{"formula": "barrier-top structure of the gas-phase oxygen transfer Ru(CO)3 + N2O → RuO(CO)3 + N2", "case": "on the singlet potential energy surface", "xc": "ωB97X-D3(BJ)", "remark": "spin-contaminated", "N-O distance (breaking bond) [Å]": 1.58, "N-O Mayer bond order (breaking bond)": 0.52, "Ru-O distance (forming bond) [Å]": 2.06, "Ru-O Mayer bond order (forming bond)": 0.65}
{"formula": "the transition state of the gas-phase oxygen transfer NbHCp2 + N2O → NbH(O)Cp2 + N2", "case": "singlet path", "xc": "ωB97X-D3(BJ)", "N-O distance (breaking bond) [Å]": 1.75, "N-O Mayer bond order (breaking bond)": 0.54, "Nb-O distance (forming bond) [Å]": 1.94, "Nb-O Mayer bond order (forming bond)": 1.25}